First-principles data

* Lu₂IClBr₄ (P1, no. 1): r2SCAN+rVV10 (remark: doubtful: it includes the strain energy of another functional's geometry) energy of formation -2.26 eV/atom
* ordered W₀.₅Mo₀.₅Pt (Pmm2, no. 25): PBEsol energy of formation -0.32 eV/atom
* CsGeSbBr₆ (P312, no. 149): PBEsol+D3(BJ) (remark: doubtful: it includes the strain energy of another functional's geometry) energy of formation -1.10 eV/atom
* YCoNiB₂ (I4̄m2, no. 119): WC energy of formation -0.57 eV/atom
* Au2AgIn2Sn (P-4m2): LDA (remark: doubtful: it includes the strain energy of another functional's geometry) energy of formation -0.15 eV/atom
* K2HgSnSSe3 (Cm): LDA (remark: doubtful: it includes the strain energy of another functional's geometry) energy of formation -0.69 eV/atom
* W3Zn2CdAl6 (Fmmm): PET-OMat-S (machine-learned potential) energy of formation 0.00 eV/atom
* VTi₃C₂Si₂ (Pmm2, no. 25): SOGGA energy of formation -0.34 eV/atom
* Nb2MoCu (P4/mmm): RPA@r2SCAN energy of formation 0.02 eV/atom
* PdPt2Bi2 (R-3m): HSE06 energy of formation -0.37 eV/atom
* BaIn₂TeSe₃ (C2, no. 5): HSE06 energy of formation -1.11 eV/atom
* NaBiTi₂O₆ (R3, no. 146): PBEsol (remark: doubtful: two programs disagree under PBEsol) energy of formation -2.50 eV/atom